First-principles data

Calculations on tetragonal Be2SnGeAs4 (space group I-4, no. 82) with r2SCAN yield a S11 + S12 at 0 K of 7.44 1/TPa, a s13(0 K) of -2.72 1/TPa and a s33(0 K) of 10.2 1/TPa.
With r2SCAN, we obtain for orthorhombic magnesium tetraboride (MgB4) (space group Pnma, no. 62) a s11(0 K) of 7.48 1/TPa, a s22(0 K) of 2.02 1/TPa, a s33(0 K) of 6.04 1/TPa, a s12(0 K) of 0.13 1/TPa, a s13(0 K) of -4.37 1/TPa and a s23(0 K) of -0.33 1/TPa.
Calculations on orthorhombic HfTi2N (space group Cmmm, no. 65) with r2SCAN yield a s11(0 K) of 3.79 1/TPa, a s22(0 K) of 3.79 1/TPa, a s33(0 K) of 3.03 1/TPa, a s12(0 K) of -1.07 1/TPa, a s13(0 K) of -0.64 1/TPa and a s23(0 K) of -0.36 1/TPa.
With r2SCAN+U, we obtain for orthorhombic SrV3O7 (space group Pnma, no. 62) a s11(0 K) of 59.6 1/TPa, a s22(0 K) of 7.10 1/TPa, a s33(0 K) of 6.59 1/TPa, a s12(0 K) of -11.6 1/TPa, a s13(0 K) of 0.44 1/TPa and a s23(0 K) of -1.14 1/TPa.
Calculations on tetragonal BaAgSeF (space group P4/nmm, no. 129) with r2SCAN yield a S11 + S12 at 0 K of 14.3 1/TPa, a s13(0 K) of -9.53 1/TPa and a s33(0 K) of 29.2 1/TPa.
Calculations on wurtzite cadmium selenide (space group P63mc, no. 186) with r2SCAN+rVV10 yield a S11 + S12 at 0 K of 12.2 1/TPa, a s13(0 K) of -5.85 1/TPa and a s33(0 K) of 17.7 1/TPa.
With r2SCAN, we obtain for trigonal Co2AlSi2 (space group P-3m1, no. 164) a S11 + S12 at 0 K of 2.67 1/TPa, a s13(0 K) of -0.68 1/TPa and a s33(0 K) of 2.65 1/TPa.
Calculations on rhombohedral ZrTi2Ni9 (space group R-3m, no. 166) with r2SCAN yield a S11 + S12 at 0 K of 2.58 1/TPa, a s13(0 K) of -0.87 1/TPa and a s33(0 K) of 3.35 1/TPa.
Calculations on rhombohedral antimony telluride (space group R-3m, no. 166) with r2SCAN+rVV10 yield a S11 + S12 at 0 K of 13.4 1/TPa, a s13(0 K) of -7.60 1/TPa and a s33(0 K) of 39.1 1/TPa.
With r2SCAN+rVV10, we obtain for 1T-zirconium diselenide (space group P-3m1, no. 164) a S11 + S12 at 0 K of 7.28 1/TPa, a s13(0 K) of -1.72 1/TPa and a s33(0 K) of 28.1 1/TPa.
Calculations on orthorhombic barium digermanate (BaGe2O5) (space group Cmce, no. 64) with r2SCAN yield a s11(0 K) of 3.74 1/TPa, a s22(0 K) of 4.39 1/TPa, a s33(0 K) of 7.79 1/TPa, a s12(0 K) of -1.05 1/TPa, a s13(0 K) of -0.91 1/TPa and a s23(0 K) of -1.05 1/TPa.
Calculations on SrIrIn2 (space group Cmcm) with r2SCAN yield a s11(0 K) of 26.6 1/TPa, a s22(0 K) of 18.2 1/TPa, a s33(0 K) of 24.3 1/TPa, a s12(0 K) of -5.26 1/TPa, a s13(0 K) of -18.4 1/TPa and a s23(0 K) of -1.98 1/TPa.
With r2SCAN, we obtain for β-tungsten monoboride a s11(0 K) of 2.32 1/TPa, a s22(0 K) of 2.54 1/TPa, a s33(0 K) of 2.30 1/TPa, a s12(0 K) of -0.83 1/TPa, a s13(0 K) of -0.51 1/TPa and a s23(0 K) of -0.82 1/TPa.
Calculations on ilmenite-type CuVO3 (space group R-3, no. 148) with r2SCAN yield a S11 + S12 at 0 K of 2.87 1/TPa, a s13(0 K) of -1.37 1/TPa and a s33(0 K) of 6.17 1/TPa.
With r2SCAN, we obtain for trigonal Ge3SiO8 (space group P3221, no. 154) a S11 + S12 at 0 K of 12.8 1/TPa, a s13(0 K) of -2.84 1/TPa and a s33(0 K) of 10.4 1/TPa.
Calculations on alpha-Y2TiO5 with r2SCAN yield a s11(0 K) of 6.16 1/TPa, a s22(0 K) of 5.54 1/TPa, a s33(0 K) of 6.14 1/TPa, a s12(0 K) of -1.36 1/TPa, a s13(0 K) of -1.85 1/TPa and a s23(0 K) of -2.22 1/TPa.
Calculations on tetragonal Hf2ON2 (space group I4/mmm, no. 139) with r2SCAN yield a S11 + S12 at 0 K of 4.35 1/TPa, a s13(0 K) of -2.05 1/TPa and a s33(0 K) of 5.57 1/TPa.
With r2SCAN, we obtain for tetragonal yttrium dicarbide a S11 + S12 at 0 K of 3.88 1/TPa, a s13(0 K) of -0.22 1/TPa and a s33(0 K) of 2.19 1/TPa.
With r2SCAN, we obtain for tetragonal Ta3B2 (space group P4/mbm, no. 127) a S11 + S12 at 0 K of 1.72 1/TPa, a s13(0 K) of -0.52 1/TPa and a s33(0 K) of 2.36 1/TPa.
Calculations on hexagonal ditungsten nitride (W2N) (space group P63/mmc, no. 194) with r2SCAN yield a S11 + S12 at 0 K of 1.33 1/TPa, a s13(0 K) of -0.39 1/TPa and a s33(0 K) of 1.62 1/TPa.
With r2SCAN, we obtain for hexagonal SrTa4O11 (space group P6322, no. 182) a S11 + S12 at 0 K of 2.93 1/TPa, a s13(0 K) of -0.87 1/TPa and a s33(0 K) of 3.04 1/TPa.
Calculations on orthorhombic CaLaGaO4 (space group Pnma, no. 62) with r2SCAN yield a s11(0 K) of 10.3 1/TPa, a s22(0 K) of 9.27 1/TPa, a s33(0 K) of 7.87 1/TPa, a s12(0 K) of -4.05 1/TPa, a s13(0 K) of -2.48 1/TPa and a s23(0 K) of -2.73 1/TPa.
With r2SCAN, we obtain for rhombohedral MgAl10O16 (space group R3m, no. 160) a S11 + S12 at 0 K of 2.08 1/TPa, a s13(0 K) of -0.54 1/TPa and a s33(0 K) of 2.94 1/TPa.
Calculations on Sr3Ga3SbSi2O14 (space group P321) with r2SCAN yield a S11 + S12 at 0 K of 5.72 1/TPa, a s13(0 K) of -2.16 1/TPa and a s33(0 K) of 6.49 1/TPa.
Calculations on hexagonal Sr5V3O13 (space group P63/m, no. 176) with r2SCAN yield a S11 + S12 at 0 K of 8.55 1/TPa, a s13(0 K) of -2.98 1/TPa and a s33(0 K) of 8.89 1/TPa.
Calculations on orthorhombic MgVO3 (space group Cmcm, no. 63) with r2SCAN+U yield a s11(0 K) of 5.05 1/TPa, a s22(0 K) of 7.00 1/TPa, a s33(0 K) of 4.81 1/TPa, a s12(0 K) of -2.02 1/TPa, a s13(0 K) of -0.02 1/TPa and a s23(0 K) of -2.09 1/TPa.
Calculations on orthorhombic divanadium phosphide (V2P) (space group Pnma, no. 62) with r2SCAN yield a s11(0 K) of 4.41 1/TPa, a s22(0 K) of 4.78 1/TPa, a s33(0 K) of 3.22 1/TPa, a s12(0 K) of -2.04 1/TPa, a s13(0 K) of -0.88 1/TPa and a s23(0 K) of -0.94 1/TPa.
Calculations on tetragonal MgZn3Se4 (space group I-42m, no. 121) with r2SCAN yield a S11 + S12 at 0 K of 14.4 1/TPa, a s13(0 K) of -8.80 1/TPa and a s33(0 K) of 23.2 1/TPa.
Calculations on 2H-molybdenum disulfide (space group P63/mmc, no. 194) with r2SCAN+rVV10 yield a S11 + S12 at 0 K of 3.50 1/TPa, a s13(0 K) of -0.74 1/TPa and a s33(0 K) of 21.7 1/TPa.
With r2SCAN, we obtain for SrAg2Si2 (space group I4/mmm) a S11 + S12 at 0 K of 8.15 1/TPa, a s13(0 K) of -3.20 1/TPa and a s33(0 K) of 9.77 1/TPa.
With r2SCAN, we obtain for orthorhombic zinc silicon nitride (space group Pna21, no. 33) a s11(0 K) of 3.06 1/TPa, a s22(0 K) of 3.32 1/TPa, a s33(0 K) of 2.48 1/TPa, a s12(0 K) of -1.07 1/TPa, a s13(0 K) of -0.36 1/TPa and a s23(0 K) of -0.60 1/TPa.
Calculations on orthorhombic ScNiGa2 (space group Cmcm, no. 63) with r2SCAN yield a s11(0 K) of 7.08 1/TPa, a s22(0 K) of 5.91 1/TPa, a s33(0 K) of 8.60 1/TPa, a s12(0 K) of -0.99 1/TPa, a s13(0 K) of -3.92 1/TPa and a s23(0 K) of -1.57 1/TPa.